Computed values

| Formula | Space group | Theory | Remark | ΔE_mix vs. P4/mnc Nb3Se12I and P4/mnc Ta3Se12I [meV/atom] |
|---|---|---|---|---|
| INbSe12Ta2 | P-421c | LDA | doubtful: it includes the strain energy of another functional's geometry | -4.382 |